{"formula": "tetragonal strontium titanium trioxide", "sg": "I4/mcm, No. 140", "case": "Tc_Ti, charge +2, spin 1/2, about C1 symmetry, nucleus: Ti with 6 O at 1.89 to 2.01 Å, 3.94 Å from the atom with the most spin", "xc": "DFT-HSE06", "remark": "not checked against measurements; some of the distortion may be the host's own", "⁴⁷Ti quadrupolar coupling constant [MHz]": 11.9, "EFG asymmetry (Vxx − Vyy)/Vzz": 0.74}
{"formula": "InAl₃P₄", "sg": "P4̄3m, No. 215", "case": "Sr_Al, chemically ordered alloy", "xc": "DD-RSH-CAM", "remark": "this method missed its lab check on levels", "0–0 transition energy for electron capture starting from charge state 0 [eV]": 1.78, "Franck-Condon shift dFC for capture of an electron by a center of charge 0 [eV]": 0.25, "average phonon energy ⟨ħω⟩ for electron trapping at a defect of charge 0 [meV]": 33, "classical NMP barrier (e⁻ capture, initial charge state 0) [eV]": 2.35, "luminescence band maximum for radiative capture of an electron by the defect with charge 0 [eV]": 1.53, "300 K emission peak width (FWHM) for capture of a CBM electron by the 0 charge state [eV]": 0.28}
{"formula": "amorphous In-Ga-Zn oxide (In:Ga:Zn = 3:2:1)", "case": "O atom (neighbours Ga at 1.82 Å (which has 4 O), In at 2.09 Å (6 O), In at 2.14 Å (6 O)), defect-free, quenched sample 4, 1 eV broadening, energy scale calibrated to ZnO's measured peak", "xc": "r2SCAN with a full core hole", "remark": "not checked against measurements; a learned potential made the glass", "oxygen K-edge photoabsorption cross section at peak 1 of 2 [Mb]": 0.82, "O K-edge XANES peak height (absolute cross section, 2nd of 2 peaks) [Mb]": 0.97}
{"formula": "layered hexagonal (held flat) AlN with Be on 4.17% of the cation sites and Ti on 4.17% of the cation sites", "case": "stress-free, one quasi-random Al44Be2Ti2N48 cell", "xc": "DFT-r2SCAN", "remark": "the same calculation in HSE06 missed its lab check", "calculated energy gap (counting any defect levels) [eV]": 2.08}